Computed values

PBEsol run on Cd2SSe2Zn (space group Cmc21), uniaxial strain ε = +2.4% along [100] finished: theoretical energy band gap = 0.89 eV
LDA run on Ga2Al2NP3 (space group P3m1), +1.5% uniaxial strain along [0001] finished: theoretical energy band gap = 0.00 eV
HSE06+D3 run on Br6CaSr2 (space group C2/m), uniaxial strain ε = -0.75% along [001] finished: theoretical energy band gap = 5.45 eV
LDA run on C3H20N4Se10 (space group Fmm2) finished: theoretical energy band gap = 1.30 eV
PBEsol+DMFT run on NbRu3VW (space group P4mm), in the unit cell of TaNbWRu3 finished: theoretical energy band gap = 0.00 eV
mBJ run on GeIn2MgO8Sb2 (space group Cm), in the unit cell of MgGeAl2In2O8 finished: theoretical energy band gap = 2.00 eV
HSE06 run on CaCs2Mn2Te4 (space group C2/m), in the unit cell of Cs2CaCd2Te4 finished: theoretical energy band gap = 2.36 eV
LDA run on Au3AsSe3 (space group R3c) finished: theoretical energy band gap = 0.99 eV
r2SCAN run on Mg2SSe4Zn3 (space group R3m), under biaxial strain of +3% in the (10-10) plane, other dimensions fixed finished: theoretical energy band gap = 1.83 eV
HSE06 run on AuIn2Ni2 (space group P3m1) finished: theoretical energy band gap = 0.00 eV
HSE06 run on Ga4AlBAs6 (space group P3m1), on the lattice of Ga4AlBP6 finished: theoretical energy band gap = 0.98 eV
HSE06 run on elpasolite cesium sodium scandium chloride, +1% equibiaxial strain in (001) finished: theoretical energy band gap = 5.55 eV
LAK run on CoSiTi (space group Pnma), uniaxial strain ε = -2% along [100] finished: theoretical energy band gap = 0.00 eV
HSE06 run on CdMgPt3Si (space group R3m) finished: theoretical energy band gap = 0.00 eV
r2SCAN run on BaSr3Mg4Bi4S2 (space group Amm2) finished: theoretical energy band gap = 0.41 eV
r2SCAN run on MnV5B8 (space group C2), -1.5% biaxial strain in the (100) plane, other dimensions held finished: theoretical energy band gap = 0.00 eV
DD-r2SCANH+SOC run on Br2COS (space group P21/c) finished: theoretical energy band gap = 4.55 eV
PBEsol run on N3Nb2V (space group R32) finished: theoretical energy band gap = 0.00 eV
PBEsol run on Nb2MoO8 (space group Cmm2), +2% biaxial strain in the (001) plane finished: theoretical energy band gap = 1.13 eV
HSEsol run on PuSe (space group Pm-3m) finished: theoretical energy band gap = 0.00 eV
r2SCAN-L run on C4OZr8 (space group P-4m2), +1.5% equibiaxial strain in (001) finished: theoretical energy band gap = 0.00 eV
PBEsol+DMFT run on FeMn2Sn (space group P4/mmm), in the unit cell of Mn2FeGe finished: theoretical energy band gap = 0.00 eV
r2SCAN run on As2BaCu6 (space group P4/mmm) finished: theoretical energy band gap = 0.00 eV
r2SCAN run on Fe2GaGeMn4 (space group Pmmm) finished: theoretical energy band gap = 0.00 eV